## OH-terminated amorphous SiO2 (4.1 OH nm⁻²), reaction Mo(CO)6 → Mo(CO)5* + CO at a full inhibitor layer of 2,2,6,6-tetramethyl-3,5-heptanedione (enol) (bound by Hthd + OH* → C11H19O2* + H2O; 1.4 per nm²), 1.45 nm² cell, gas at 10 Pa
transition-state theory on ωB97M-V//r2SCAN+rVV10 results
remark: not checked against measurements; one patch of a glass that a learned potential made; the reference layer relaxed to a lower form; the separated products may be too high; the slab has a lower form; with estimated vibrations
Arrhenius activation energy of desorption of the gaseous product (250 °C): 0.12 eV
log10 of the rate constant of desorption of the gaseous product in s⁻¹ (250 °C): 12.4

## amorphous Al2O3 with 7.2 OH per nm², reaction [C8H17S]* + MoO2Cl2 → Cl* + [C8H17S]MoO2Cl at a full inhibitor layer of 1-octanethiol (bound by OctSH + OH* → C8H17S* + H2O; 4.5 per nm²), less one molecule per cell,, 1.11 nm² cell, gas at 10 Pa
transition-state theory on optB88-vdW//r2SCAN+rVV10 results
remark: not checked against measurements; one patch of a glass that a learned potential made; the slab has a lower form; with estimated vibrations
Arrhenius activation energy of desorption of the gaseous product (400 °C): 1.57 eV
log10 of the rate constant of desorption of the gaseous product in s⁻¹ (400 °C): 7.6

## a-Si3N4 with an areal density of 4.3 per nm² for NH2 and 4.3 per nm² for NH, reaction C2H2N3* + H* → triazole at a full inhibitor layer of 1,2,4-triazole (bound by triazole + NH2* → C2H2N3* + NH3; 3.4 per nm²), 1.16 nm² cell
transition-state theory on optB88-vdW//r2SCAN+rVV10 results
remark: r2SCAN+rVV10 missed its lab check on layers' densities and losses; its edge-sharing tetrahedra may be unusually reactive; one patch of a glass that a learned potential made; the slab has a lower form
Arrhenius activation energy of desorption of the gaseous product (250 °C): 1.88 eV
log10 of the rate constant of desorption of the gaseous product in s⁻¹ (250 °C): -0.1

## OH-terminated amorphous TiO2 (4.1 OH nm⁻²), reaction O-H* + Ru(EtCp)2 → O-Ru(EtCp)* + EtCpH (Ru(EtCp)2 = bis(ethylcyclopentadienyl)ruthenium) at a full inhibitor layer of aniline (bound by aniline + OH* → C6H6N* + H2O; 2.7 per nm²), less one molecule per cell,, 1.46 nm² cell, gas at 10 Pa
transition-state theory on HSE06-D3(BJ)//r2SCAN+rVV10 results
remark: not checked against measurements; one patch of a glass that a learned potential made; the separated products may be too high; with estimated vibrations
Arrhenius activation energy of desorption of the gaseous product (250 °C): 0.89 eV
log10 of the rate constant of desorption of the gaseous product in s⁻¹ (250 °C): 9.7